Computed values

At the r2SCAN+U+rVV10 level, MnGaAsF$_{12}$ [P1] shows an energy barrier for interlayer sliding of 0.85 meV/Å^2 and a sliding barrier ΔE$_{slide}$ (larger value if there are two inequivalent gaps) of 0.88 meV/Å^2.
At the r²SCAN level, ReW$_2$Si [P4/nmm] shows a bulk modulus K of 302 GPa.